Computed values

| compound | system | theory | remark | result |
|---|---|---|---|---|
| sublimation 1/2 La2(C4H14NSi2)6(s) → LaC12H42N3Si6(g) (C4H14NSi2 has SMILES C[SiH](C)[N-][SiH](C)C) | crystalline molecular solid, P-1 symmetry, primitive-cell Z = 2 | rev-vdW-DF2 | this method missed its lab check on differences between like compounds; this functional's sublimation energies depend on the pseudopotentials | ΔE_sub (static, no vibrations) 177.2 kJ mol⁻¹; enthalpy of sublimation at 298 K 170.4 kJ mol⁻¹ |
| non-crystalline In–Ga–Zn oxide with [In]:[Ga]:[Zn] = 4:1:1 | O atom (bonded to 3 In and 1 Ga; 3.19 Å from the defect) at an O vacancy (charge +2; the missing O was bonded to 2 In, 1 Ga and 1 Zn; nearest metals Ga at 2.3 Å, In at 2.3 Å, In at 2.5 Å, Zn at 2.7 Å and In at 3.6 Å) | DFT (r2SCAN) | not checked against measurements; a learned potential made the glass; includes a lasting rearrangement of the glass; without the cell's charged background, about 0.2 eV higher per unit of positive charge; with the core hole its sign may differ | initial-state ΔBE(O 1s) vs. the O mean in the defect-free film -0.06 eV; initial-state O 1s core-level binding energy shift relative to the same atom in the defect-free structure 0.05 eV |
| a-In-Zn-O (cation ratio In:Zn = 1:2) | O atom (bonded to 1 In and 3 Zn; 3.63 Å from the defect) at an O vacancy (charge +2; the missing O was bonded to 2 In and 2 Zn; nearest metals In at 2.2 Å, Zn at 2.3 Å, Zn at 2.4 Å, In at 2.6 Å and Zn at 3.4 Å) | LAK on r²SCAN geometries | such values missed their lab check; a learned potential made the glass; includes a lasting rearrangement of the glass | NQCC C_Q for ¹⁷O 2.74 MHz |
| gaseous SnClI3⁻ | doublet, anion of: chlorotriiodotin | ωB97X-D3(BJ) | - | R_Sn–Cl 2.389 angstrom; distance from central Sn to ligand I 2.808 angstrom; Cl–Sn–I angle 100 °; minimum bond angle θ(I–Sn–I) 116 °; widest I–Sn–I angle 119 ° |